Compound	Space group	Theory	L* (CIELAB colour)	Colour parameter a*	b*	Chroma (C*_ab)
BaCuGe₂	R-3m, no. 166	DFT (r2SCAN)	75	2	-2	3